{"compound": "monoclinic zirconium(IV) oxide", "system": "point defect Zrᵢ, charge +1, spin 1/2, about C1 symmetry, nucleus: Zr with 7 O at 2.05 to 2.28 Å, 5.32 Å from the atom with the most spin", "method": "DD-PBE0 on HSE06 geometries", "remark": "hardly checked against measurements for such a metal; much of the isotropic part may be the PAW potential's error; the isotropic part is numerically unsure by about 3 MHz; the orbital term is left out, and may be large; the isotropic part lacks core polarization", "⁹¹Zr Fermi contact term A_iso [MHz]": -6.48}
{"compound": "polar orthorhombic ZrO₂ containing Si on 3.12% of cation sites and uncompensated V_O on 3.12% of O sites", "system": "unstressed, a single quasi-random Zr₃₁SiO₆₂ supercell, uniform P reversal in which polar and spacer layers trade places", "method": "DFT-r2SCAN", "remark": "not checked against measurements", "barrier height for polarization switching [meV per formula unit]": 40.2, "energy of the switched state relative to the initial state, with the dopant sites unchanged [meV per formula unit]": 37.1, "Ps = ΔP/2 along the c axis [μC/cm2]": 45.9}